thermal AB-cycle ALD of NbSi2 (A = NbI5, B = SiH3Cl) on Si-terminated NbSi2(10-12), doses: 10 Pa for 2 s then 100 Pa for 10 s, with 5 s purges by a mean-field microkinetic model on rev-vdW-DF2 (worse than guessing on published processes) (remark: this model missed its lab check; saturation is unsure, as dense layers rebuild the surface; by-products leave only because the model's crowding weakens their binding; self-limited growth; the outcome rests on a by-product's vapour pressure, which is very unsure) → net Nb growth per cycle (100 °C) 0.66 atoms/nm², net Si growth per cycle (100 °C) 1.3 atoms/nm²